formula; symmetry; case; method; remark; result
trigonal TiWCu; P3m1; neutral titanium-on-tungsten antisite defect, 27-atom cell; DFT (PBEsol); -; density of states within about 0.4 eV of the Fermi energy 1.139 states/eV per atom
monoclinic Ag; C2/m; neutral single vacancy (site 2 of 2), 27-atom cell; DFT (PBEsol); -; density of states within about 0.4 eV of the Fermi energy 0.251 states/eV per atom
orthorhombic TaTiGe2Si2; F222; -; DFT (PBEsol); -; density of states within about 0.4 eV of the Fermi energy 0.296 states/eV per atom
monoclinic ordered Hf0.5Ti0.5Si; P2_1/m; zirconium replacing hafnium, under +3% of biaxial strain in the (100) plane (on the ordered crystal's own axes), 25% Zr; DFT (r2SCAN); -; density of states within about 0.4 eV of the Fermi energy 0.369 states/eV per atom
InGa2SbAs2; P3m1; -; revTPSS; -; density of states within about 0.4 eV of the Fermi energy 0.035 states/eV per atom
orthorhombic NbW3S8; Pmm2; neutral tungsten vacancy (site 2 of 3), 24-atom cell; PBE+D3(BJ); -; density of states within about 0.4 eV of the Fermi energy 0.558 states/eV per atom
WMoN2; Pmc21; -; DFT (PBEsol); -; density of states within about 0.4 eV of the Fermi energy 0.405 states/eV per atom
Ga4Sb3P; P-43m; -; PBE+D3; -; "density of states within about 0.4 eV of the Fermi energy 0.045 states/eV per atom; Voigt–Reuss–Hill shear modulus 33.94 GPa; VRH Young's modulus 83.81 GPa; enthalpy of mixing ΔH_mix from the F-43m end members GaSb and GaP 48.65 meV/atom; Poisson's ratio (Voigt–Reuss–Hill average) 0.235; calculated Vickers hardness (empirical relation) 5.125 GPa"
orthorhombic NaAlTe2; Amm2; neutral aluminum-on-tellurium antisite defect (4-fold site), 36-atom cell; DFT (LDA); -; density of states within about 0.4 eV of the Fermi energy 0.387 states/eV per atom
L12 NbZn3; Pm-3m; Cd substituting for Zn, 1 in 24; LDA (VWN); -; density of states within about 0.4 eV of the Fermi energy 0.361 states/eV per atom
orthorhombic RuCu2Al3; Pmma; -; DFT (PBEsol); -; density of states within about 0.4 eV of the Fermi energy 0.310 states/eV per atom
WC-type NbN; P-6m2; under -0.5% of biaxial strain in the (0001) plane; DFT (LDA); -; density of states within about 0.4 eV of the Fermi energy 0.133 states/eV per atom
Hf3Co2Si3; Cmcm; -; DFT (PBEsol); -; density of states within about 0.4 eV of the Fermi energy 0.718 states/eV per atom
trigonal Sn2SiGe3; P3m1; -; DFT (PBEsol); -; density of states within about 0.4 eV of the Fermi energy 0.092 states/eV per atom
cubic Ag3AuCd4Sb4; P-43m; -; DFT (PBE); doubtful; density of states within about 0.4 eV of the Fermi energy 0.347 states/eV per atom
orthorhombic Ti3Ta2Si3; Ama2; scandium replacing tantalum (15-fold site), 25% Sc; DFT (r2SCAN); -; density of states within about 0.4 eV of the Fermi energy 0.596 states/eV per atom
cubic NiCu; Pm-3m; germanium replacing copper, 6.25% Ge; DFT (PBEsol); -; density of states within about 0.4 eV of the Fermi energy 0.816 states/eV per atom
TaNbSSe3; P3m1; neutral S vacancy, 24-atom cell; PBE+D3(BJ); doubtful; density of states within about 0.4 eV of the Fermi energy 0.552 states/eV per atom
epsilon-AuSn2; -; -; DFT (PBEsol); -; density of states within about 0.4 eV of the Fermi energy 0.349 states/eV per atom
CuAlSe2; Amm2; In substituting for Al, 1 in 9; rev-vdW-DF2; -; density of states within about 0.4 eV of the Fermi energy 0.206 states/eV per atom
trigonal ordered Sn0.125Ge0.625Si0.25; P3m1; -; SCAN; -; density of states within about 0.4 eV of the Fermi energy 0.075 states/eV per atom
hexagonal Mg14AgSb; P-6m2; neutral magnesium self-interstitial, 32-atom cell; DFT (r2SCAN); -; density of states within about 0.4 eV of the Fermi energy 0.348 states/eV per atom
rhombohedral LiAl; R-3m; mercury replacing aluminum, under +2% of biaxial strain in the (111) plane, 1 in 16; DFT (PBE); -; density of states within about 0.4 eV of the Fermi energy 0.152 states/eV per atom
trigonal ordered Sn0.25Ge0.75; P3m1; -; DFT (LDA); doubtful; density of states within about 0.4 eV of the Fermi energy 0.148 states/eV per atom